| compound | system | method | remark | result |
|---|---|---|---|---|
| gallium(III) arsenide | gallium-site yttrium, neutral | r²SCAN + T-matrix and Boltzmann transport | this method missed its lab check | lattice thermal conductivity at 300 K for a defect concentration of 1 × 10¹⁷ cm⁻³ 42.4 W/(m K); lattice component of the thermal conductivity at 300 K with 1 × 10¹⁸ defects per cm³ 41.1 W/(m K); lattice thermal conductivity (LTC) with 1 × 10^19 defects/cm^3 at T = 300 K 34.8 W/(m K); kph (300 K, defect conc. 1e20 cm⁻³) 21.4 W/(m K); lattice thermal conductivity (LTC) with 1 × 10^21 defects/cm^3 at T = 300 K 9.09 W/(m K) |
| alpha-aluminium oxide | aluminum-site yttrium | r2SCAN meta-GGA | - | d_min(Y–O), q = +1 2.06 Å; Y dopant offset from the lattice site at q = +1 0.36 Å; d_min(Y–O), q = 0 2.06 Å; Y dopant offset from the lattice site at q = 0 0.32 Å |
| gas-phase ion-pair formation e⁻ + SiMe(NEt2) → Si(NEt2)⁺ + CH3⁻ + e⁻ | - | PBE0-D3(BJ)//ωB97X-D3(BJ) | not checked against measurements | thermodynamic energy threshold E_thr at 0 K 9.17 eV |
| gaseous Ru(N2)⁺ | cation of: (dinitrogen)ruthenium | ωB97M-V//ωB97X-D3(BJ) | - | 2S+1 (ground state) 4 |
| a parallel bilayer of MoSe2 in AbA BcB stacking | at -2% biaxial strain, sites lettered from the bottom, anions in capitals | r²SCAN+rVV10 | not checked against measurements | electron transfer between the layers (positive when the upper layer gains electrons) 1.21 ×10¹² cm⁻² |
| gaseous RhI2 | - | ωB97M-V//PBE0-D3(BJ) | a ground state's spin is unsure | energy of the doublet relative to the quartet 3.5 kJ/mol |
| Si(001)-(2×1):H surface, apart from the reacting sites | reaction Si2H5* → SiH* + SiH4(g) (elimination from an adsorbed fragment; the group's SiH3 leaves with one of its own H atoms) at the two atoms of one dimer (Ge-Si2H5 and Ge-H), 2.36 nm² cell | rev-vdW-DF2//r²SCAN+rVV10 | not checked against measurements | Ea (relative to the path's starting point) 1.71 eV; backward barrier from an intermediate 0.09 eV; ΔE‡_overall, largest rise from any state to a subsequent one, desorption step included 1.84 eV |
| amorphous HfO2 with 6.7 OH per nm² | reaction HfCl4 → HfCl3* + Cl* at a full inhibitor layer of (dimethylamino)trimethylsilane (bound by SiMe3(NMe2) + H* → SiC3H9* + C2H7N; 2.5 per nm²), less one molecule per cell,, 1.19 nm² cell | rev-vdW-DF2//r²SCAN+rVV10 | not checked against measurements; in the adsorbed product the ligand only bridges to the surface; one patch of a glass that a learned potential made | reaction energy with the products still adsorbed, referenced to the separated reactants -1.78 eV |